Simulation summary

- non-crystalline Ga2O3, reaction Ga-O + HF → Ga-F + H-O of one molecule with one Ga-O bond, at one 2.01 Å bond picked as typical, with the attacked Ga bonded to 6 O, and the leaving O to 3 Ga at angles of 107° and 131° to the bond: rev-vdW-DF2 on r²SCAN+rVV10 geometries (remark: the same calculation in r2SCAN+rVV10 missed its lab check on reaction energies; a learned potential made the glass; other bonds change too; the search is unsure in glasses with a metal; the molecule falls apart with no barrier; the attacked bond doesn't fully break) ΔE_rxn (vs. free molecule + empty glass, negative = favourable) -0.09 eV
- perovskite-phase BaTiO3 with Bi occupying 1 of the Ba sites and Sc occupying 1 of the Ti sites in 8 formula units, one quasi-random cell, stress-free, space group R3m, pseudocubic axes a ≤ b ≤ c: r²SCAN+rVV10 (remark: not checked against measurements) lattice parameter a 4.020 Å, b 4.020 Å, lattice constant c 4.020 Å, V/f.u. 64.96 Å³, average cation–anion–cation bond angle between linked octahedra 171.0 deg, maximum deviation from 90° of the angles between lattice vectors 0.3 deg
- single phosphorus atom on the (211) face of molybdenum: transition-state theory on PBEsol with r²SCAN+rVV10's prefactor (remark: the same calculation in r2SCAN+rVV10 missed its lab check on barriers) surface-diffusion hop rate per path, lowest-barrier direction, 25 °C 720 s⁻¹, surface-diffusion hop rate per path, lowest-barrier direction, 100 °C 67000 s⁻¹, surface-diffusion hop rate per path, lowest-barrier direction, 250 °C 1.2e+07 s⁻¹, surface-diffusion hop rate per path, lowest-barrier direction, 400 °C 2e+08 s⁻¹
- zircon-type HfSiO4, H–N defect pair (H_i–N_O), charge +2, atom: N with 1 H at 1.03 Å, 1 O at 1.51 Å, 1 Si at 1.83 Å and 1 Hf at 2.20 Å, part of the defect: r²SCAN ground-state Bader charge of N -1.04 e
- single Fe adatom at a triangular-microfacet step edge (B step) on the (111) face of Au: transition-state theory on PBEsol with r²SCAN+rVV10's prefactor (remark: the same calculation in r2SCAN+rVV10 missed its lab check on barriers; only a scale, as the barrier is under 3 kT) k_terrace per path for hopping (T = 100 °C) 2.4e+11 s⁻¹, k_terrace per path for hopping (T = 250 °C) 4.9e+11 s⁻¹, k_terrace per path for hopping (T = 400 °C) 7.2e+11 s⁻¹
- Si(100)-(2×1):Cl with Cl–Si–Si–Cl dimers, surface Cl atom (bonded to Zn of the adsorbate; 2.7 Å above the adsorbate-free surface's top heavy atom) beside reacted ZnMe2 (split into CH3ClZn (with Cl from the slab, with no bond to the surface) and CH3 (on Si)), coverage 0.85 per nm²: HSE06 ΔSCF on r²SCAN+rVV10 geometries (remark: its lab check passed, but had no case like this; other products may be lower) binding energy E_b of the chlorine 2p3/2 level with respect to the vacuum level of the surface without adsorbates (calibrated to one measured line) 204.14 eV
- single nitrogen atom on the (100) face of tantalum: r²SCAN+rVV10 (remark: this method missed its lab check on barriers) surface migration energy by the hopping mechanism, easiest direction 1.547 eV
- one adsorbed Na atom on the bare (10-10) surface of AlN: transition-state theory on PBEsol with r²SCAN+rVV10's prefactor (remark: the same calculation in r2SCAN+rVV10 missed its lab check on barriers) per-path rate constant for hopping in the direction with the second-lowest barrier at 25 °C 11 s⁻¹, per-path rate constant for hopping in the direction with the second-lowest barrier at 100 °C 3000 s⁻¹, per-path rate constant for hopping in the direction with the second-lowest barrier at 250 °C 1.9e+06 s⁻¹, per-path rate constant for hopping in the direction with the second-lowest barrier at 400 °C 6.7e+07 s⁻¹